DFT results

PBE0 predicts that a W atom occupying a Hf lattice site adjacent to a Ca atom occupying a Hf lattice site in monoclinic HfO$_2$ has a transition level above valence band (0/-1) of 3.70 eV, a transition level above valence band (-1/-2) of 4.37 eV and a transition level above valence band (-2/-3) of 5.79 eV.
DD-RSH-CAM predicts that a Mg-on-Sr antisite in SrMg$_2$S$_3$ [P-3m1, no. 164] has a transition level above valence band (+2/0) of 0.77 eV and a transition level below conduction band (+2/0) of 3.42 eV.
r2SCAN predicts that Y on La's site next to a vacancy of La in hexagonal La2O3 [P-3m1] (remark: the host may rearrange around Y_La–v_La(0); the host may rearrange around Y_La–v_La(-1)) has a transition level above valence band (0/-1) of 0.24 eV.
HSE06 predicts that a Cl interstitial defect adjacent to C at a substitutional site in Si (remark: the host may rearrange around C_Si–Cl_i(0)) has a transition level above valence band (+1/0) of 0.94 eV, a transition level below conduction band (+1/0) of 0.20 eV, a transition level above valence band (0/-1) of 1.11 eV and a transition level below conduction band (0/-1) of 0.03 eV.